DFT results

LAK gives hcp Ir (space group P63/mmc) (+1% biaxial strain in the (0001) plane) a calculated band gap of 0.0 eV. In the lab, unstrained Ir (phase not stated) shows a band gap of 0 eV (metallic, no gap). PBEsol predicts that molybdenum manganese iron boride (Mo4MnFeB4) (space group P4/m) has a calculated band gap of 0.0 eV. PBE gives common salt a calculated band gap of 5.2 eV. In experiments on NaCl (Fm-3m), the band gap is 8.8 eV (single crystal, approximate, from Wannier-Mott exciton series limit). GW (G0W0@LDA) predicts that wurtzite GaN (space group P63mc) has a calculated band gap of 3.2 eV. Experiment gives it a band gap of 3.42 eV (direct). PBE predicts that GeTiO4 (space group F-43m) has a calculated band gap of 4.2 eV. HSE06@PBE gives yttrium indium nitride (YInN2) (space group P-3m1) (under 2 GPa pressure) a calculated band gap of 1.9 eV. HSE06@PBE predicts that Cd2SeTe (space group R3m) (ε_biax = +2% in the (0001) plane, all other strains zero) has a calculated band gap of 0.7 eV. PBE+D3(BJ) predicts that HfSnSe3Te (space group Cm) (biaxially strained by +1% in the (100) plane) has a calculated band gap of 0.0 eV. HSE06@PBE predicts that lead tungsten oxide (PbWO5) (space group I4mm) has a calculated band gap of 2.3 eV. HSE06@PBE gives HfF2I2 (space group Cmmm) (under 1 GPa pressure) a calculated band gap of 2.7 eV. r2SCAN predicts that yttrium aluminum nitride (YAl3N4) (space group P3m1) (in the ScAl3N4 lattice) has a calculated band gap of 3.0 eV. r2SCAN gives barium strontium chloride (BaSr2Cl6) (space group P-6) (ε_biax = -4.5% in the (0001) plane, all other strains zero) a calculated band gap of 5.3 eV. HSE06@PBE gives magnesium cadmium telluride (MgCd3Te4) (space group Cm) (biaxially strained by +1.2% in the (010) plane) a calculated band gap of 1.8 eV. LAK gives Nb2Pt3SSe9 (space group P3m1) (in the V2Pt3SSe9 lattice) a calculated band gap of 0.0 eV. LAK gives B2 MgAg a calculated band gap of 0.0 eV. In the lab, it shows a band gap of 0 eV (metallic, no gap). r2SCAN+rVV10 gives GeHfO3 (space group I4/m) a calculated band gap of 2.2 eV. HSE06@PBE gives magnesium cadmium zinc selenide (Mg6CdZnSe8) (space group Cmmm) (biaxially strained by -1% in the (100) plane) a calculated band gap of 1.2 eV. HSE06@PBE predicts that Sn3GeO8 (space group C2/m) has a calculated band gap of 2.7 eV. rev-vdW-DF2 predicts that Hg4MgSeTe4 (space group I-4) has a calculated band gap of 0.0 eV. revPBE predicts that HfWCN (space group P3m1) has a calculated band gap of 0.0 eV. GW (G0W0@PBE) gives Al2Ga2P3As (space group Pm) a calculated band gap of 1.9 eV. HSE06@PBE predicts that Ga6AlP2As5 (space group Cm) (ε = +1% along [100], all other strain components zero) (remark: doubtful: the k-mesh, or the interpolation on it, may be too coarse) has a calculated band gap of 1.4 eV. PBE predicts that orthorhombic tritantalum pentanitride has a calculated band gap of 1.2 eV. HSE06@PBE gives a two-dimensional (2D) nanosheet of In6Se5S (ε_biax = +2.4% in plane) a calculated band gap of 2.0 eV. PBE gives a sheet of RuFeBr6 a calculated band gap of 0.0 eV. LDA predicts that lanthanum gallium scandium oxide (La2GaScO6) (space group P4/mmm) (in the La2GaAlO6 lattice) has a calculated band gap of 2.8 eV. PBE gives intermetallic MnCoNi6 (space group P4/mmm) a calculated band gap of 0.0 eV. HSEsol gives sodium aluminum telluride (NaAlTe2) (space group I4/mcm) (uniaxially strained by +3% along [100]) a calculated band gap of 2.0 eV. r2SCAN predicts that intermetallic Fe3Zn (space group Fm-3m) (under 5 GPa pressure) has a calculated band gap of 0.0 eV. PBE0@PBE predicts that La2PbS4 (space group I-42d) (-0.8% biaxial strain in the (110) plane) has a calculated band gap of 4.0 eV. PBE0@PBE predicts that Al2PAs (space group Ima2) has a calculated band gap of 2.6 eV. vdW-DF-cx predicts that GeSiO4 (space group C2/m) (under 3 GPa pressure) has a calculated band gap of 2.9 eV.